First-principles data

Within HSE06 on r²SCAN geometries, cubic aluminum phosphide (space group F-43m) (in shear on (111) along [-1-12], other stresses relaxed) (remark: past the first instability in r2SCAN; on a coarse k-mesh that may miss the band edges) is found to have a band-gap energy at the highest point of the r2SCAN stress–strain curve of 0.14 eV.